CaZrC4 [P-1], +3.6% isotropic strain within the (001) plane by DFT-PBEsol -> distance from Zr to its farthest first-shell neighbor 2.607 Å, out-of-plane strain normal to (001) -4.042 %
ordered Hf0.75Zr0.25O2 [Pmm2], +1.6% isotropic strain within the (001) plane by DFT-PBE -> distance from Zr to its farthest first-shell neighbor 2.092 Å, out-of-plane strain normal to (001) -0.592 %
ordered Hf0.5Zr0.5O2 [Pc], uniaxial strain ε = +0.5% along [100] by DFT-PBE -> distance from Zr to its farthest first-shell neighbor 2.295 Å, average Poisson strain -0.135 %
Zr2TiPdSi4 [Pm], -2.4% isotropic strain within the (010) plane by DFT-r2SCAN -> distance from Zr to its farthest first-shell neighbor 2.863 Å, out-of-plane strain normal to (010) 1.918 %